* Tl2AgICl2 (No. 65): r²SCAN volumetric mass density 6.54 g/cm^3, E_hull (compound itself excluded from the hull) 34 meV per atom
* Nb4C3Cl2 (No. 164): vdW-DF3-opt2 volumetric mass density 6.33 g/cm^3, N(E_F) 0.299 per eV per atom
* NbSi (No. 63): r²SCAN volumetric mass density 6.55 g/cm^3, E_hull (compound itself excluded from the hull) 40 meV per atom, E_coh per atom 6.15 eV/atom, N(E_F) 0.51 per eV per atom
* CsSbP2S6 (No. 143): r2SCAN+rVV10 volumetric mass density 2.75 g/cm^3, E_hull (compound itself excluded from the hull) 44 meV per atom, E_coh per atom 3.47 eV/atom
* ordered Hg0.2Cd0.4Zn0.4 (No. 166): r2SCAN+rVV10 volumetric mass density 9.80 g/cm^3, E_hull (compound itself excluded from the hull) 119 meV per atom, E_coh per atom 1.24 eV/atom, N(E_F) 0.29 per eV per atom
* Fe2CoAs2P4 (No. 2): r²SCAN volumetric mass density 6.08 g/cm^3
* LiLuMo3O8 (No. 186): r2SCAN+U volumetric mass density 6.58 g/cm^3, E_hull (compound itself excluded from the hull) 95 meV per atom
* SrOs2Si2 (I4/mmm): r²SCAN volumetric mass density 9.56 g/cm^3, E_hull (compound itself excluded from the hull) 58 meV per atom, E_coh per atom 5.97 eV/atom, N(E_F) 0.44 per eV per atom